Computed values

Formula; Symmetry; Functional; Intrinsic carrier concentration at 900 K [cm^-3]
BiAs2S4; P1; HSE06+SOC; 5.5e+16